Computed values

crystal & space group & method & calculated band gap [eV] \\
\hline
Mg$_3$TeSe$_2$ & Cc, monoclinic & HSE06 & 3.20 \\